Computed values

Compound	Case	Functional	Remark	U_eff (q = +1) [eV]
C interstitial near the SiO2/4H-SiC(1-100) interface	6.2 Å into the 4H-SiC from interface 2, bonded to 1 C + 2 Si at charge +2, bonded to 4 Si at charge -2	r2SCAN	one site in one model; the same calculation in HSE06 missed its lab check	0.67